{"formula": "Ga₃GeS₄", "sg": "P3m1, no. 156", "xc": "DFT-r2SCAN", "bulk modulus [GPa]": 22}
{"formula": "Zr₂NbN₃", "sg": "I4/mmm, no. 139", "xc": "DFT-r2SCAN", "bulk modulus [GPa]": 273}
{"formula": "PtTe", "sg": "R-3m, no. 166", "xc": "r2SCAN+rVV10", "bulk modulus [GPa]": 68}
{"formula": "ZrNb3N4", "sg": "Pm-3m", "xc": "DFT-r2SCAN", "bulk modulus [GPa]": 307}
{"formula": "LiTaIrGa", "sg": "F-43m, no. 216", "xc": "r2SCAN+rVV10", "bulk modulus [GPa]": 198}
{"formula": "BaY₅O₈", "sg": "Pmn2₁, no. 31", "xc": "DFT-r2SCAN", "bulk modulus [GPa]": 130}
{"formula": "tungsten sulfoselenide", "sg": "Pnnm, no. 58", "xc": "r2SCAN+rVV10", "bulk modulus [GPa]": 56}
{"formula": "Cu2NiAlS4", "sg": "I-4", "xc": "DFT-r2SCAN", "bulk modulus [GPa]": 89}
{"formula": "Bi12MoSb11Te36", "sg": "P1", "xc": "r2SCAN+rVV10", "bulk modulus [GPa]": 30}
{"formula": "Mg₃Nb₄O₁₂F₂", "sg": "C2/c, no. 15", "xc": "DFT-r2SCAN", "bulk modulus [GPa]": 138}
{"formula": "Sc₃Mg₂Mo₆In₄C₆", "sg": "P-3c1, no. 165", "xc": "DFT-r2SCAN", "bulk modulus [GPa]": 126}
{"formula": "Eu₂RuH₆", "sg": "Fm-3m, no. 225", "xc": "r2SCAN+rVV10", "bulk modulus [GPa]": 59}
{"formula": "Sc2In2N", "sg": "R-3m", "xc": "DFT-r2SCAN", "bulk modulus [GPa]": 91}
{"formula": "SrNiBN", "sg": "P4/nmm, no. 129", "xc": "DFT-r2SCAN", "bulk modulus [GPa]": 115}
{"formula": "Ta₂₆C₂₇", "sg": "R-3m, no. 166", "xc": "DFT-r2SCAN", "bulk modulus [GPa]": 326}
{"formula": "RbNi₁₄Cu₇Zn₅Te₂", "sg": "P4mm, no. 99", "xc": "DFT-r2SCAN", "bulk modulus [GPa]": 103}
{"formula": "LiCuO2", "sg": "P-4m2", "xc": "r2SCAN+U", "bulk modulus [GPa]": 74}
{"formula": "Y₆ThSe₈", "sg": "Fm-3m, no. 225", "xc": "DFT-r2SCAN", "bulk modulus [GPa]": 72}
{"formula": "ScNb₂Tc₂", "sg": "I4/mmm, no. 139", "xc": "DFT-r2SCAN", "bulk modulus [GPa]": 172}
{"formula": "ordered PtSn₀.₂₅Si₀.₇₅", "sg": "P2₁, no. 4", "xc": "DFT-r2SCAN", "bulk modulus [GPa]": 145}
{"formula": "KLaFe₂Co₂As₄", "sg": "P-4m2, no. 115", "xc": "DFT-r2SCAN", "bulk modulus [GPa]": 51}
{"formula": "Mn₂Fe₃Si₅", "sg": "P4/mnc, no. 128", "xc": "DFT-r2SCAN", "bulk modulus [GPa]": 139}
{"formula": "BiCdSbO₆", "sg": "P312, no. 149", "xc": "r2SCAN+rVV10", "bulk modulus [GPa]": 123}
{"formula": "TaS₂Br₂", "sg": "C2/m, no. 12", "xc": "r2SCAN+rVV10", "bulk modulus [GPa]": 28}
{"formula": "TlTcO4", "sg": "I41/a", "xc": "r2SCAN+rVV10", "bulk modulus [GPa]": 30}
{"formula": "zinc metagermanate", "sg": "Pnma, no. 62", "xc": "DFT-r2SCAN", "bulk modulus [GPa]": 233}
{"formula": "CaTa₈O₁₈F₆", "sg": "Pmmm, no. 47", "xc": "DFT-r2SCAN", "bulk modulus [GPa]": 97}
{"formula": "pyrochlore Lu₂Mn₂O₇", "xc": "r2SCAN+U", "bulk modulus [GPa]": 216}
{"formula": "Li₂Al₇O₂N₆F", "sg": "I-4m2, no. 119", "xc": "DFT-r2SCAN", "bulk modulus [GPa]": 144}
{"formula": "HgBeO₂", "sg": "P2₁, no. 4", "xc": "r2SCAN+rVV10", "bulk modulus [GPa]": 72}
{"formula": "Ba₂Nb₂O₅N", "sg": "Pmma, no. 51", "xc": "DFT-r2SCAN", "bulk modulus [GPa]": 185}
{"formula": "RaAl4", "sg": "I4/mmm", "xc": "DFT-r2SCAN", "bulk modulus [GPa]": 52}